CH2CCH* dissociation into CH2C* and CH* on Ru(0001) by rev-vdW-DF2 (remark: this method missed its lab check) => activation barrier from the adsorbed reactant 0.78 eV
NH2/H-terminated Si(100)-(2×1) (one of each per dimer, all NH2 on the same side of the dimer row), reaction Si-H* + aniline → Si-NHPh* + H2, 1.18 nm² supercell by r2SCAN+rVV10 => H-H distance at the transition state (a bond that the reaction forms) 1.20 Å, N-Si distance at the transition state (a bond that the reaction forms) 1.95 Å, Si-H distance at the transition state (a bond that the reaction breaks) 1.97 Å, N-H distance at the transition state (a bond that the reaction breaks) 1.17 Å, lower bound on the transition state's imaginary frequency 1109 cm-1